substitutional germanium on an iridium site in a-Ir45Ta55, averaged over the different sites by r2SCAN (remark: this method missed its lab check; a learned potential made the glass; only 2 sites gave a value; sites were chosen for an easy hop of the host's atom) -> ΔQ relative to Ir self-diffusion (ΔE_m − E_b, vacancy mechanism, E_b > 0 for attraction) -0.57 eV